First-principles data

| Crystal | Case | Theory | Remark | Result |
|---|---|---|---|---|
| hydroxylated monoclinic HfO2(-111), with 2.3 terminal OH and 2.3 bridging OH per nm² | band of the rock of CH3 bonded to Si (mixed with the antisymmetric Si-C stretch of CH3 bonded to Si; the 3rd highest in wavenumber of 3 such; 3 modes per cell) at the reacting site after the step O-H* + SiMe3Cl → O-SiMe3* + HCl, 1.3 nm² cell | rev-vdW-DF2 | not checked against measurements; the product may have lower forms | per-cell infrared absorption intensity for light polarized normal to the surface 0.6 km/mol |
| α-cristobalite SiO2(101) with a single-silanol density of 4.9 nm⁻² | band of the antisymmetric C-H stretch of CH3 bonded to N (the higher in wavenumber of 2 such; 3 modes per cell) at the reacting site after the step O-H* + HfCp(NMe2)3 → O-Hf(C5H5)(NMe2)2* + HNMe2, cell area 1.6 nm² | GGA-PBEsol | not checked against measurements; the product may have lower forms; rough, from few k-points | per-cell infrared absorption intensity summed over x and y in the surface plane 32 km/mol |
| clean Si(001)-2×1 | band of the Si-O stretch of OH bonded to Si (mixed with the bend of OH bonded to Si; the lower in wavenumber of 2 such; one mode per cell) at the reacting site after the step H2O(g) → OH* + H* (at the two atoms of one dimer (bare Si and bare Si)), 2.4 nm² cell | GGA-PBEsol | not checked against measurements; the product may have lower forms | per-cell infrared absorption intensity for light polarized normal to the surface 82 km/mol |
| β-Si3N4(0001) functionalized with NH2 at 6.0/nm² and NH at 6.0/nm² | band of the antisymmetric N-H stretch of weakly hydrogen-bonded NH2 bonded to Si (3 modes per cell) at the reacting site after the step N-H* + SiMe3(NMe2) → N-SiMe2(NMe2)* + CH4, cell area 1.5 nm² | r²SCAN+rVV10 | not checked against measurements; the product may have lower forms | per-cell infrared absorption intensity for light polarized normal to the surface 14 km/mol |
| saturated AlN(10-10) with one Al–NH2 bond per topmost Al and one N–H bond per topmost N | band of the Al-N stretch of NH2 bonded to Al and Hf (one mode per cell) at the reacting site after the step N-H* + HfCl4 → N-HfCl3* + HCl, cell area 0.9 nm² | HSE06-D3(BJ) | not checked against measurements; the product may have lower forms; less sure, as it couples to atoms that were held | per-cell infrared absorption intensity for light polarized normal to the surface 26 km/mol |
| Ge(100)-(2×1), with one OH and one H on each dimer, and every OH on the same side of the row | band of the rock of CH3 bonded to Si (mixed with the antisymmetric Si-C stretch of CH3 bonded to Si; the 2nd highest in wavenumber of 3 such; 2 modes per cell) at the reacting site after the step O-H* + SiMe3(NMe2) → O-SiMe3* + HNMe2, 1.3 nm² cell | GGA-PBEsol | not checked against measurements; the product may have lower forms | per-cell infrared absorption intensity for light polarized normal to the surface 1.5 km/mol |
| H-covered 4H-SiC(0001) | band of the bend of SiH bonded to three C (2 modes per cell) at the reacting site before the step SiH3(g) + H* → SiH4(g) (at a surface Si atom), cell area 1.0 nm² | GGA-PBEsol | not checked against measurements; less sure, as it couples to atoms that were held; rough, from few k-points | per-cell infrared absorption intensity summed over x and y in the surface plane 710 km/mol |
| H-passivated Si0.5Ge0.5(100)-2×1 surface with one H atom per dimer atom | band of the Si-H stretch of SiH bonded to three Ge (mixed with the Si-H stretch of SiH bonded to two Ge and Si; one mode per cell) at the reacting site before the step Si-H* + Hf(NMe2)4 → Si-Hf(NMe2)3* + HNMe2, cell area 1.2 nm² | rev-vdW-DF2 | not checked against measurements; one random arrangement of the alloy | per-cell infrared absorption intensity for light polarized normal to the surface 5.9 km/mol |
| hydroxylated α-Al2O3(0001), with 15.3 bridging OH per nm² | band of the O-H stretch of OH bonded to two Al (the lower in wavenumber of 2 such; one mode per cell) at the reacting site before the step O-H* + SiH2Cl2 → O-SiH2Cl* + HCl, 1.4 nm² cell | GGA-PBEsol | not checked against measurements | per-cell infrared absorption intensity for light polarized normal to the surface 6.9 km/mol |
| bare Ru(0001) | band of the skeletal bend at N bonded to two C and two Ru (mixed with the antisymmetric Ru-N stretch of N bonded to two C and two Ru; skeletal bend at Ru bonded to N and 9 Ru; the 2nd highest in wavenumber of 3 such; one mode per cell) at the reacting site before the step NMe2* + H* → HNMe2 (earlier: HNMe2 dissociates at a bond to H), 1.0 nm² cell | GGA-PBEsol | not checked against measurements | per-cell infrared absorption intensity for light polarized normal to the surface 0.0 km/mol |
| amorphous InGaZnO4 with 6.9 OH per nm² | band of the bend of OH bonded to Ga and In (the 2nd highest in wavenumber of 3 such; one mode per cell), 1.2 nm² cell | GGA-PBEsol | not checked against measurements; one small patch, and a learned potential made the glass | per-cell infrared absorption intensity for light polarized normal to the surface 7.9 km/mol |
| hydroxylated monoclinic ZrO2(-111), with 4.5 bridging OH per nm² | band of the bend of OH bonded to two Zr (the lower in wavenumber of 2 such; 2 modes per cell) at the reacting site before the step O-H* + HfCl4 → O-HfCl3* + HCl, 1.3 nm² cell | rev-vdW-DF2 | not checked against measurements | per-cell infrared absorption intensity for light polarized normal to the surface 70 km/mol |